{"compound": "orthorhombic AgNiSbS3", "space_group": "P2_12_12_1, #19", "system": "V_{Sb} center, under the most favorable growth conditions for the defect", "method": "r2SCAN with HSE06 band edges", "defect formation energy at mid-gap [eV]": 1.66}
{"compound": "BaCr0.25Co0.75P2O7", "space_group": "P-1", "system": "random alloy", "method": "r2SCAN+U", "mean nearest-neighbor Cr–O bond distance [Å]": 2.11, "mean nearest-neighbor Co–O bond distance [Å]": 2.07}